Calculated properties

PBEsol ΔSCF on r2SCAN+rVV10 geometries run on uncovered (110) face of tungsten, C atom (bonded to 2 H and 2 C, and to W of the surface) of intact adsorbed butanal, at a coverage of 0.88/nm² (remark: not checked against measurements) finished: core-level C 1s binding-energy shift (relative to C bonded to 2 H and 2 C in gaseous butanal, 1.50 and 1.52 Å from its heavy neighbours, after adding the adsorbate-free surface's work function) = -1.09 eV
HSE06 + one-dimensional multiphonon theory run on low quartz (SiO2), Zr_Si-H_i associate, total magnetization (μB): 1 for q = 0, 0 for q = -1, metastable minimum for q = -1 (remark: one charge is never the lowest (negative U); one vibration describes it poorly; other routes probably dominate; such values missed their lab check badly, and real capture can be far faster) finished: direct non-radiative multiphonon capture cross-section for holes at 300 K, defect initially in charge state -1 = 7.2e-24 cm², direct non-radiative multiphonon capture cross-section for holes at 150 K, defect initially in charge state -1 = 8.2e-24 cm², direct non-radiative multiphonon capture cross-section for holes at 450 K, defect initially in charge state -1 = 1.3e-23 cm², hole trapping coefficient at 300 K via direct multiphonon emission, trap charge state -1 prior to capture = 4.1e-17 cm³/s, thermal activation energy of σp near 300 K, hole capture by the defect in charge state -1 = 0.02 eV
HSE06-D3(BJ)//r2SCAN+rVV10 run on fluorinated TiO2 anatase (101), 5.2 terminal and 5.2 bridging F atoms per nm², etch step *TiF2 + HCl(g) → *TiF2-Cl + H (on 1 O) (HCl splitting its H-Cl bond), 1.16 nm² slab model (remark: not checked against measurements) finished: activation barrier relative to the adsorbed reactants = 1.55 eV, ETS (relative to separated reactants) = 1.34 eV, Ea (reverse) = 0.11 eV, effective activation energy Ea,eff (greatest rise from any state to any later state) = 1.55 eV
DFT (r2SCAN) run on In-Ga-Zn oxide (amorphous, 4:2:3 metal atomic ratio), In atom (bonded to 6 O; 3.64 Å from the defect) at an O vacancy holding one H (charge -1; as H on metal; the missing O was bonded to 3 In and 1 Zn; nearest metals In at 2.0 Å, In at 2.0 Å, Zn at 2.3 Å, In at 2.7 Å and Zn at 3.2 Å) (remark: such values missed their lab check, which had only other elements; a learned potential made the glass; it may ionize in a larger cell; metals trap two of the electrons, and in HSE06 such forms are almost never as stable as charge +1) finished: ¹¹⁵In quadrupolar coupling constant C_Q = 212 MHz, quadrupolar asymmetry = 0.59
a mean-field microkinetic model on RPBE//rev-vdW-DF2 (worse than guessing on published processes) run on thermal ALD of NiSi on Ni/Si-terminated NiSi(111) from Ni(EtCp)2, then Si3H8, doses: 10 Pa for 2 s then 100 Pa for 10 s, with 5 s purges (remark: this model missed its lab check; growth from the precursor alone may be false; the model has no sink for the precursor's carbon, so any that stays limits growth; no growth of NiSi; that may be false, as this functional puts deposition too far uphill; not yet steady) finished: net Ni deposition per ALD cycle at 100 °C = 0.00 atoms/nm², net Si deposition per ALD cycle at 100 °C = 0.00 atoms/nm²
r2SCAN-D4/SMD//B3LYP-D4 run on HF2⁻ attack on a Si(OH)2F-OSiH3 cluster representing SiO2 with Si–O bond rupture in aqueous medium, 6 extra explicit H2O, [etchant] = 1 M, associative alternative to the lowest pathway found (remark: this method missed its lab check) finished: ΔG‡ at 25 °C (maximum rise in G from the reactants or any prior minimum) = 35.7 kJ mol⁻¹
ωB97M-V/SMD//B3LYP-D4 with no outer waters run on [Ti(C7H5O3)(OH)(H2O)3]2+ in water, distorted octahedral, singlet, ligand bound by 1 carboxyl O and 1 phenolic O, protonated at carboxyl O; ligand, in any protonation state: salicylate finished: HOMO eigenvalue = -9.277 eV, energy of the lowest unoccupied molecular orbital (which may be diffuse) = -1.117 eV, implicit solvation energy = -841.7 kJ mol⁻¹, magnitude of the dipole moment with the center of mass as origin = 16.37 D
optB88-vdW on rev-vdW-DF2 geometries run on bare m-HfO2(001) surface, ordered monolayer of the thiol C11H25NS (R-SH → RS* + H*, R = 11-aminoundecyl, H* on a surface anion), coverage 3.79 molecules nm⁻², 1 per surface cell (remark: this kind of calculation missed its lab check; such changes were mostly too negative; the surface may rebuild to a lower form) finished: coating-induced vacuum level shift without band bending = -1.15 eV
DFT (PBEsol) run on amorphous InGaZnO4 surface model (OH coverage = 6.9 nm⁻²), band of the C-C stretch of CH3 bonded to C (mixed with the rock of CH3 bonded to C; the higher in wavenumber of 2 such; one mode per cell) at the reacting site after the step O-AlMe(OiPr)* + H2O → O-Al(OH)(OiPr)* + CH4 (earlier: AlMe2(OiPr) monomer binds at O-H and loses Me as CH4), A_cell = 1.2 nm² (remark: not checked against measurements; one small patch, and a learned potential made the glass; the product may have lower forms; rough, from few k-points) finished: IR band intensity per simulation cell (sum over both field directions parallel to the surface) = 9.7 km/mol
hybrid DFT (HSE06) run on tetragonal (P42/nmc) Hf0.25Zr0.75O2 with Mg on 3.12% of the cation sites and compensating vacancies on 1.56% of the O sites, stress-free, one quasi-random Zr24Hf7MgO63 cell (remark: not checked against measurements) finished: min(apc, bpc, cpc) = 5.072 Å, middle pseudocubic lattice parameter = 5.072 Å, length of the longest pseudocubic cell edge = 5.184 Å
HISS run on tetragonal SrTiO3 (space group I4/mcm), Al on Ti's site, net spin 1 μB at charge 0 and 0 μB at charge -1 (remark: one charge is never the lowest (negative U); depends on the cell's size; may include a distortion of the host itself; such values missed their lab check) finished: energy of the effective phonon mode at charge 0, 1D configuration coordinate for the 0/-1 transition = 39 meV, E(q = -1, Req of q = 0) − E(q = -1, Req of q = -1) = 1.41 eV, electron–phonon coupling strength (Huang–Rhys factor) in charge state -1, from the geometry of charge state 0 = 31, energy of the effective phonon mode at charge -1, 1D configuration coordinate for the 0/-1 transition = 40 meV, full width at half maximum of the emission band at 0 K for electron capture at charge 0 = 0.60 eV
DFT (r2SCAN) run on an O vacancy with added N near the interface of amorphous Al2O3 on bixbyite In2O3(001), 7.3 Å into the bixbyite In2O3 from interface 1 (remark: one site in one model; shallow levels aren't counted; the defect moves or rebonds away from this site; a more oxidized form may be more stable) finished: q_stable (EF = E_VBM of bixbyite In2O3) = 5 e
r2SCAN ΔSCF run on amorphous oxide of Ga and Zn in the atomic ratio 2:1, Ga atom (neighbours O at 1.80, 1.86 and 1.92 Å; H at 1.65 Å; nearest metal Zn at 3.06 Å; 1.65 Å from the defect) at an O vacancy holding one H (charge +1; as H on metal; the missing O was bonded to 2 Ga and 1 Zn; nearest metals Zn at 1.9 Å, Ga at 2.0 Å, Ga at 2.5 Å, Ga at 3.1 Å and Ga at 3.2 Å) (remark: not checked against measurements; a learned potential made the glass; without the cell's charged background, about 0.2 eV higher per unit of positive charge) finished: ΔBE(Ga 2p) relative to the Ga mean in the defect-free film = 0.40 eV
PBEsol ΔSCF on r2SCAN geometries run on m-HfO2(010) between Pt(111) electrodes, Pt atom (bonded to 1 N at 2.04 Å and 7 Pt at 2.66 to 2.96 Å; bonded to the added N; in the electrode's outer plane) at interstitial N (1.2 Å outside the electrode's outer plane) in a stack (remark: atoms' shifts narrowly missed their lab check; one small model of the interface) finished: shift in the platinum 4f binding energy from its average in the interior of the electrode in the structure without the defect = 0.54 eV, initial-state (IS) core-level shift ΔEIS of Pt 4f, with the mean binding energy inside the electrode of the defect-free system taken as zero = 0.33 eV, final-state shift ΔE_final(Pt 4f) from the defect-free electrode-interior average = 0.21 eV
hybrid DFT (HSE06) run on cubic ZnTe, Vac_Zn-H_i associate, most stable configuration of each charge state (remark: not checked against measurements) finished: V_rel (q = 0) = -4.9 Å³, minimum dE_f/dε over defect orientations for biaxial tensile strain in the (001) plane, charge state 0 = -9 meV/%, upper bound over defect orientations of the formation energy change per unit tensile biaxial strain in the (001) plane, defect charge 0 = 25 meV/%, minimum ∂E_form/∂ε over orientations, uniaxial tension along [110] with lateral relaxation, charge state 0 = -15 meV/%, highest slope of formation energy vs. tensile strain among defect orientations, uniaxial stress along [110], charge 0 = 25 meV/%
DFT (PBEsol) run on HfC (space group Fm-3m, No. 225), stretched along [110], otherwise unconstrained (remark: not checked against measurements; in r2SCAN an instability sets in before the peak) finished: engineering strain corresponding to the ideal tensile strength = 27.5 %
r2SCAN+rVV10 with HSE06 band edges run on Ge4SeS3 (space group P-1, No. 2), Sn_Ge, ordered compound, not a random alloy, Wyckoff site 2i, 3 × S at d_avg = 2.44 Å finished: only stable charge state = 0.00 e
r2SCAN+rVV10 run on Pca2_1 HfO2:Ca with 3.12% Ca on the cation sublattice and 1.56% compensating plus 3.12% uncompensated V_O on the O sublattice, 0 GPa, one Hf31CaO61 quasirandom supercell, spatially uniform +P to −P switching, cross-plane oxygen motion through Pbcm (remark: this method missed its lab check; real films switch at far lower fields) finished: ideal coercive field from the steepest point of the switching energy profile, forward = 17.3 MV/cm, Ec,int from the path's maximum slope, backward direction = 16.8 MV/cm
r2SCAN+rVV10 on rev-vdW-DF2 geometries run on clean Ta(110) single-crystal surface, ordered monolayer of the alkyne C14H26 (R-C≡CH → RCC* + ½ H2, R = dodecyl), coverage 4.35 molecules nm⁻², 1 per surface cell (remark: not checked against measurements) finished: ΔE_rxn per molecule (vs uncoated surface + gas, negative if favourable) = -5.26 eV, bare-surface work function Φ0 = 5.01 eV
binary-encounter-Bethe (BEB) theory on G0W0 levels//ωB97X-D3(BJ) run on gaseous CF3CH2CH3, name: 1,1,1-trifluoropropane (remark: not checked against measurements) finished: electron-impact TICS at 15 eV = 0.222 Å², electron-impact TICS at 20 eV = 1.81 Å², electron-impact TICS at 30 eV = 5.12 Å², electron-impact TICS at 50 eV = 8.57 Å², electron-impact TICS at 70 eV = 9.85 Å², electron-impact TICS at 100 eV = 10.3 Å²
r2SCAN+rVV10 run on a regular Si-Si bond near the interface of SiO2 on Si(001) (model 2), 1.9 Å into the Si from interface 1, total charge 0, reaction: Si-Si + HCl → Si-Cl + H-Si (remark: one path at one site in one model; not checked against measurements) finished: forward reaction barrier = 0.80 eV, ETS − EFS = 1.33 eV, energy of the final state relative to the initial state = -0.53 eV
r2SCAN+rVV10 run on amorphous GeSe2, reaction Ge-Se + HF → Ge-F + H-Se of one molecule with one Ge-Se bond, at one 2.4 Å bond picked for a low product, with the attacked Ge bonded to 4 Se, and the leaving Se to 2 Ge at an angle of 79° to the bond, with the molecule beside it, before it reacts (remark: a learned potential made the glass) finished: Bader charge on Ge at the site of attack = 0.99 e, Bader charge of the leaving selenium = -0.54 e, q_Bader(F of the molecule) = -0.80 e, q_Bader(transferred H) = 0.73 e
DFT (PBEsol) run on non-polar orthorhombic (Pbcn) HfO2 with S on 3.12% of the anion sites, variable-cell relaxation to zero stress, Hf32O62S2 supercell (remark: not checked against measurements) finished: energy relative to the polar orthorhombic Pca2_1 phase = 32.0 meV per formula unit
PBEsol on HSE06 geometries run on HfSiO4 (space group I41/amd), La on Hf's site next to interstitial H, charge +1, spin 1/2, about C1 symmetry (remark: the defect's images may have set the spin's place) finished: integrated spin density summed over all H sites = 0.00 electrons, integrated spin density summed over all Hf sites = -0.01 electrons, integrated spin density summed over all La sites = 0.01 electrons, integrated spin density summed over all O sites = 1.01 electrons, integrated spin density summed over all Si sites = -0.01 electrons
r2SCAN+rVV10 run on vacant O site near the boundary between a nitrided SiO2 film and the polar faces of the 4H polytype of SiC, 0.6 Å into the amorphous SiO2 from interface 2, the C face, (000-1), of 4H-SiC against nitrided SiO2, total charge 0, reaction: Si-C + H2 → Si-H + H-C (remark: one path at one site in one model; may include a change elsewhere in the stack; the reactants have a lower arrangement; not checked against measurements) finished: forward reaction barrier = 1.97 eV, energy of the final state relative to the initial state = -0.37 eV
r2SCAN+rVV10 run on otherwise H-covered Ge(001) with a (2×1) reconstruction, reaction GeCl3* + H* → GeCl2* + HCl(g) (elimination from an adsorbed fragment; the group's Cl leaves with the other site's H) at neighbouring atoms of two dimers in one row (Ge-GeCl3 and Ge-H), lateral cell area of 2.56 nm² finished: ZPE correction to Ea = -0.10 eV
r2SCAN with HSE06 band edges run on cubic ZnS, As_i (remark: a lower state may be missing; may be too deep; a charge may not be stable; the host's gap may be too narrow) finished: charge-state transition level (+2/+1) referenced to the VBM = 0.66 eV, charge-state transition level (+2/+1) under the CBM = 2.72 eV
r2SCAN on r2SCAN+rVV10 geometries run on (111) surface of platinum with 25% of its fcc hollows occupied by oxygen in a 2×2 superstructure, surface Pt atom (bonded to O and 9 Pt, and to C of the adsorbate; 0.9 Å below the adsorbate-free surface's top heavy atom) beside the adsorbed product of the step Ru(dmbd)(CO)3 → C9H9O3Ru* + H* (Ru(dmbd)(CO)3 dissociates at a C-H bond of one of the diene's methyls; dmbd = 2,3-dimethylbutadiene), at a coverage of 0.94/nm² (remark: the program warned about the relaxation's electronic state; the product may have lower forms) finished: Bader charge on Pt in the ground state = 0.23 e, Pt Bader charge (core-hole state, incl. hole charge) = 0.25 e
r2SCAN + T-matrix and Boltzmann transport run on β-Ga2O3, Pb_Ga, octahedral Ga site, +1 charge state, free-carrier scattering neglected, directionally averaged (remark: this method missed its lab check on dopants that give free carriers; the defect's scattering is probably a little low) finished: critical defect concentration for a 10% drop in κL at 300 K = 2.4e+19 per cm³, critical defect concentration for a 50% drop in κL at 300 K = 5.1e+20 per cm³
optB88-vdW//rev-vdW-DF2 run on the reaction SiH2SiH2* → 2 SiH2* on Co/Si-terminated CoSi2(110) (remark: not checked against measurements) finished: ΔrE for separately adsorbed species = 0.50 eV
r2SCAN ΔSCF on r2SCAN+rVV10 geometries run on clean AlN(10-10) slab, N atom (bonded to N, and to N of the surface) of intact adsorbed N2O, at a coverage of 1.08/nm² (remark: its lab check passed, but had no case like this) finished: binding energy Eb of the nitrogen 1s level with respect to the vacuum level of the surface without adsorbates (calibrated to one measured line) = 404.91 eV, N 1s chemical shift referenced to the substrate's own N 1s line = 3.80 eV, N 1s initial-state shift vs. the substrate line = 3.15 eV, core-hole screening contribution to the N 1s BE shift relative to the substrate signal = 0.65 eV
LAK with a full core hole on r2SCAN geometries run on amorphous In-Ga oxide (In:Ga = 3:1), O atom (neighbours Ga at 1.86 Å (which has 4 O), In at 2.14 Å (6 O), In at 2.32 Å (6 O), In at 2.39 Å (6 O)), defect-free, quenched sample 7, 1 eV broadening, energy scale calibrated to ZnO's measured peak (remark: not checked against measurements; a learned potential made the glass) finished: oxygen K-edge photoabsorption cross section at peak 1 of 2 = 1.31 Mb, oxygen K-edge photoabsorption cross section at peak 2 of 2 = 0.84 Mb